LDA gives aluminium thiophosphate (AlPS₄) [P4̄2c, tetragonal] an enthalpy of formation of -0.67 eV atom⁻¹.
PBE gives V3Ga2N [P4132] (remark: doubtful: it includes the strain energy of another functional's geometry) an enthalpy of formation of -0.58 eV atom⁻¹.
PBE predicts that WRe₃ intermetallic [P4/mmm, tetragonal] has a mean density of states in a window of roughly ±0.2 eV centred on EF of 0.937 states/eV per atom, an isotropic shear modulus μ (Hill approximation) of 127.8 GPa, an E_VRH of 341.9 GPa, an elastic stiffness coefficient c11 of 547.1 GPa, an elastic stiffness coefficient c12 of 201.0 GPa and an elastic stiffness coefficient c13 of 301.4 GPa.
PBE gives Mg₃Zn₅O₈ (magnesium zinc oxide) [Pm, monoclinic] (+2.25% shear strain between [001] and [010]) (remark: doubtful: the differences between the cells may be largely numerical noise or rounding) an average electron effective mass of 0.24 mₑ.
PBEsol gives Pd2Si [P-62m] (-3% biaxial strain in the (0001) plane) a calculated Eg of 0.00 eV. Experiment gives unstrained Pd2Si (P-62m) a band gap of 0 eV (a metal, no gap).
PBE gives GaAlO₃ (gallium aluminum oxide) [Cm, monoclinic] an enthalpy of formation of -2.41 eV atom⁻¹.
PBEsol predicts that Zr3Zn [Pmm2] has a lowest optical phonon frequency at Γ (imaginary shown as negative) of 23.44 cm-1.
PBEsol gives KLaHf₂O₆ (potassium lanthanum hafnium oxide) [Amm2, orthorhombic] a calculated density of 7.684 g/cc, an average nearest-neighbor distance of 2.176 Å, a lattice parameter along the a axis of 8.221 Å, a b lattice parameter of 5.746 Å, a lattice parameter c of 5.773 Å and an average of the 6 shortest interatomic distances from the Hf site of 2.056 Å.
rev-vdW-DF2 predicts that WNbO₄ (tungsten niobium oxide) [Cmmm, orthorhombic] (+1.5% biaxial strain in the (001) plane) has a V/N of 11.9 Å3/atom.
LDA gives ZnTiWO₆ (zinc titanium tungsten oxide) [Cm, monoclinic] (+2% uniaxial strain along [100]) a calculated minimum direct energy gap of 2.623 eV.
EAM (force field) predicts that WMoAl₁₀ intermetallic [P312, trigonal] (+2% biaxial strain in the (0001) plane) has an elastic strain energy of 4.454 meV/atom and an average in-plane stress (σxx + σyy)/2 (tensile > 0) of 1.849 GPa.
r2SCAN predicts that Ba₂BiNbO₆ (barium bismuth niobium oxide) [Amm2, orthorhombic] (at 2.5 GPa) (remark: doubtful: the k-mesh, or the interpolation on it, may be too coarse) has a first-shell O bond distance (max.) of 2.236 Å and a ΔV/V0 of -3.614 %.